According to DFT-PBE, the Sr4Bi2O (100) surface (I4/mmm) (t_film = 12.6 Å) has a mean nearest-neighbor separation of 2.890 Å, a slab thickness between the outermost nuclei of 10.65 Å and a min. internuclear distance of 2.446 Å.
At the DFT-PBEsol level, ordered Sc0.6Al0.2In0.2N (Imm2) shows a volume per atom of 11 Å³ per atom.
At the DFT-PBEsol level, the ordered Sn0.5Ge0.5O2 (001) surface (P-421m) (t_film = 18.3 Å) shows an ionization energy of 5.8 eV.
According to rev-vdW-DF2, a sheet of WMoSe3Te (Pmn21) (2 layers) (remark: doubtful) has an electron band mass of 0.55 m₀.
According to HSE06@PBE, a neutral S self-interstitial (S_i) in ordered AlSe0.5S0.5 (R3m) (28 atoms per supercell) has a calculated largest gap near E_F of 2.118 eV and a calculated gap between the highest occupied and lowest unoccupied levels of 2.118 eV.
At the DFT-PBE level, AgBiS2 (R-3m) shows a calculated lowest direct bandgap of 1.944 eV.
According to MS2, a 2D slab of TiMoTe2Se2 has an ionization energy of 5.2 eV.
According to DFT-PBE, the HfNi4As2 (001) surface (P42/mnm) (t_film = 7.5 Å) has a mean nearest-neighbor separation of 2.393 Å, a slab thickness between the outermost nuclei of 6.077 Å and a min. internuclear distance of 2.315 Å.
According to LAK, a neutral Ge-site vacancy (V_Ge) (site 3 of 3) in Ge3C (P-6m2) (32-atom supercell, Ge-rich conditions) (remark: doubtful: it includes the strain energy of another functional's geometry) has a formation energy E_f of -0.2 eV.
At the DFT-PBEsol level, TiVSi4 (F222) shows an a of 4.660 Å, a lattice parameter b of 8.055 Å, a unit cell dimension c of 8.418 Å, a density of 4.438 g/cc, a mean nearest-neighbor separation of 2.489 Å and a min. internuclear distance of 2.480 Å.
According to PET-OMat-S (machine-learned potential), CoOs5 (R32) has an arithmetic mean of the Voigt and Reuss shear moduli of 193.9 GPa, a VRH Young's modulus of 490.0 GPa, a max. Γ phonon freq. (computed cell) of 222.2 cm⁻¹, a mixing energy relative to Os and Co in the P63/mmc structure of 47.59 meV/atom, a ν_H of 0.264 and a polycrystalline longitudinal sound velocity of 5.458 km s⁻¹.
At the WC level, the ordered Sn0.5Ge0.5Te (110) surface (P4/mmm) (t_film = 9.2 Å) (remark: doubtful) shows a vacuum work function of 4.1 eV.
According to MACE-MPA-0 (machine-learned potential), the Ru2Ir (100) surface (Immm) (t_film = 5.4 Å) has a surface formation energy of 3.0 J/m^2.
According to DFT (LDA), a 2D slab of MoSeS (C2/m) (number of layers: 1) has an ionization energy of 5.9 eV.
According to DFT (r2SCAN), the ordered In0.4Ga0.6As (010) surface (Cm) (t_film = 6.2 Å) has an ionization energy of 5.2 eV.
At the DFT-PBE level, the MgFeF4 (100) surface (Cmmm) (t_film = 10.0 Å) shows a largest atomic spin magnetic moment of 3.731 μB.
At the DFT-PBE level, the Sc2AlN3 (10-10) surface (P-3m1) (t_film = 10.8 Å) shows a surface formation energy of 2.9 J/m^2.
At the SevenNet-l3i5+D3(BJ) (machine-learned potential) level, a neutral In vacancy (site 2 of 4) in In2AlN3 (P3m1) (36-atom cell, from the pure elements) shows a formation energy E_f of 6.9 eV.
According to DFT-PBEsol, a neutral Al self-interstitial (Al_i) in BaFeNiAl9 (P-6m2) (24-atom supercell, referenced to the pure elements) has a formation energy E_f of 2.2 eV.
At the DFT-PBEsol level, the GeSi2 (11-20) surface (P3m1) (H-capped slab of thickness 5.9 Å) shows an electron affinity χ of 3.3 eV.
At the DFT (r2SCAN) level, ZnNiTe2 (P-3m1) shows a calculated band gap of 0.0 eV.
At the r²SCAN+rVV10 level, a 2D slab of rucklidgeite (PbBi2Te4) (2 layers thick) shows an ionization energy of 5.2 eV.
At the PBE+D3(BJ) level, Se-site Cl (Cl_Se) (site 4 of 5) in ordered W0.75Mo0.25S0.75Se1.25 (P3m1) (1 out of 15) shows an energy of substitution of 1.1 eV.
At the hybrid DFT (HSE06) level, ordered Mo0.5W0.5O3 (P4mm) (+1.5% biaxial strain in the (001) plane) shows a calculated largest gap near E_F of 1.068 eV and a calculated gap between the highest occupied and lowest unoccupied levels of 1.068 eV.